Computed values

rSCAN gives BaSrTaNbO6 in F-43m a DOS within ~0.2 eV of EF of 0.264 states/eV per atom.

GGA-PBEsol gives hexagonal AgUSi in No. 194 a DOS within ~0.2 eV of EF of 1.336 states/eV per atom, a spin polarisation in the vicinity of the Fermi level of 27.23 %, a Hill shear modulus of 51.05 GPa, a VRH Young's modulus of 133.9 GPa, a single-crystal elastic constant C11 of 182.7 GPa and a single-crystal elastic constant C12 of 119.0 GPa.

BEEF-vdW predicts that trigonal GaFe5 in No. 164 has a DOS within ~0.2 eV of EF of 0.732 states/eV per atom, a spin polarisation in the vicinity of the Fermi level of -32.99 % and a maximum local spin moment of 2.463 μB.

r2SCAN+SOC gives orthorhombic AlAuSr2 in No. 38 a DOS within ~0.2 eV of EF of 0.720 states/eV per atom and an average vF of 3.818 10⁵ m/s.

vdW-DF-cx gives hexagonal NiFe3 in No. 194 (at 8 GPa) a DOS within ~0.2 eV of EF of 1.725 states/eV per atom, a spin polarisation in the vicinity of the Fermi level of 55.23 % and a maximum local spin moment of 0.816 μB.

SCAN+rVV10 gives tetragonal CoHf4Zr in No. 123 a DOS within ~0.2 eV of EF of 1.067 states/eV per atom.

GGA-PBEsol predicts that tetragonal MnCrV4 in No. 123 has a DOS within ~0.2 eV of EF of 0.855 states/eV per atom.

HSE gives tetragonal PbNb8 in No. 139 a DOS within ~0.2 eV of EF of 0.855 states/eV per atom.

GGA-PBEsol gives Ti5Mo4 in P-3m1 a DOS within ~0.2 eV of EF of 1.221 states/eV per atom.

HSEsol predicts that tetragonal PdPt4MgSb in No. 123 has a DOS within ~0.2 eV of EF of 0.247 states/eV per atom.

r²SCAN gives tetragonal Fe2LuSrO5 in No. 123 a DOS within ~0.2 eV of EF of 0.226 states/eV per atom, a spin polarisation in the vicinity of the Fermi level of -59.50 % and a maximum local spin moment of 3.635 μB.

WC gives tetragonal AlMo2Co3 in No. 123 a DOS within ~0.2 eV of EF of 0.490 states/eV per atom.

HSE predicts that monoclinic Ru6AgCo in No. 10 (at the lattice parameters of CoAgCu6) has a DOS within ~0.2 eV of EF of 0.618 states/eV per atom, a spin polarisation in the vicinity of the Fermi level of -3.42 % and a maximum local spin moment of 2.272 μB.

r2SCAN+SOC gives monoclinic W2Zr2N3 in No. 12 (uniaxially strained by +0.8% along [100]) a DOS within ~0.2 eV of EF of 0.244 states/eV per atom.

optB88-vdW predicts that trigonal Pt3Pd2Co3 in No. 156 has a DOS within ~0.2 eV of EF of 1.052 states/eV per atom, a spin polarisation in the vicinity of the Fermi level of -60.36 % and a maximum local spin moment of 1.910 μB.

SCAN+rVV10 gives orthorhombic Co2FeZr2 in No. 71 a DOS within ~0.2 eV of EF of 0.875 states/eV per atom, a spin polarisation in the vicinity of the Fermi level of -15.92 % and a maximum local spin moment of 2.593 μB.

vdW-DF3-opt2 gives tetragonal In4HgPd in No. 123 (at the lattice parameters of PdZnIn4) a DOS within ~0.2 eV of EF of 0.347 states/eV per atom.

r2SCAN+rVV10 predicts that trigonal Au2ScYSi2 in No. 156 (at the lattice parameters of YScAu2Ge2) (remark: doubtful: the average over energy may be far from the value at the Fermi level itself, and can even change the other way) has a DOS within ~0.2 eV of EF of 0.356 states/eV per atom.

r²SCAN gives hexagonal TiS in No. 187 (at 8 GPa) a DOS within ~0.2 eV of EF of 0.149 states/eV per atom.

r2SCAN+rVV10 predicts that hexagonal V4C2AsSe in No. 187 has a DOS within ~0.2 eV of EF of 0.641 states/eV per atom.

optPBE-vdW gives orthorhombic In2PtCe in No. 63 (remark: doubtful: the average over energy may be far from the value at the Fermi level itself, and can even change the other way) a DOS within ~0.2 eV of EF of 2.252 states/eV per atom.

mBEEF gives monoclinic SnLa4AsTe2 in No. 10 (at the lattice parameters of La4GeAsTe2) a DOS within ~0.2 eV of EF of 0.342 states/eV per atom.

r²SCAN predicts that monoclinic TiRuBi2O6 in No. 12 (at 12 GPa) has a DOS within ~0.2 eV of EF of 0.298 states/eV per atom.

DFT-LDA predicts that ZrNbSe4 in P2/m (+3% uniaxial strain along [001]) has a DOS within ~0.2 eV of EF of 0.491 states/eV per atom.

EV93 predicts that rhombohedral MoBaCl6 in No. 148 has a DOS within ~0.2 eV of EF of 0.592 states/eV per atom, a spin polarisation in the vicinity of the Fermi level of 100 % and a maximum local spin moment of 1.733 μB.

GGA-PBEsol gives hexagonal Cu6NbY2 in No. 191 a DOS within ~0.2 eV of EF of 0.640 states/eV per atom, a Hill shear modulus of 44.00 GPa, a VRH Young's modulus of 116.8 GPa, a single-crystal elastic constant C11 of 200.8 GPa, a single-crystal elastic constant C12 of 109.6 GPa and a single-crystal elastic constant C13 of 73.93 GPa.

DFT-LDA predicts that monoclinic Pb3Ru2La3 in No. 12 has a DOS within ~0.2 eV of EF of 0.625 states/eV per atom.

r2SCAN+D3(BJ) gives monoclinic TiVSe3Te in No. 8 (remark: doubtful) a DOS within ~0.2 eV of EF of 0.406 states/eV per atom.

GGA-PBEsol gives La3Au2Sn4 in C2/m a DOS within ~0.2 eV of EF of 0.514 states/eV per atom, a Hill shear modulus of 33.25 GPa, a VRH Young's modulus of 85.73 GPa, a νH of 0.289, an isotropic aggregate VP of 3.568 km s⁻¹ and a polycrystalline shear wave velocity of 1.943 km s⁻¹.

GGA-PBEsol predicts that tetragonal Nb3B2 in No. 127 ((001) plane strained biaxially by +1.2%) has a DOS within ~0.2 eV of EF of 0.265 states/eV per atom, an E_strained − E_unstrained of 5.463 meV atom⁻¹ and a mean in-plane stress σ∥ (positive = tensile) of 6.456 GPa.

PBEsol+SOC gives monoclinic Pd4Fe3 in No. 12 a DOS within ~0.2 eV of EF of 0.851 states/eV per atom, a maximum local spin moment of 2.981 μB and a maximum absolute local orbital moment of 0.059 μB.

HSE predicts that Pt2Te in P63/mmc has a DOS within ~0.2 eV of EF of 0.402 states/eV per atom.